We ran r2SCAN+rVV10 on RbNa2HoI6 (space group C2) and found that its G is 5 GPa and its Young's modulus is 13 GPa.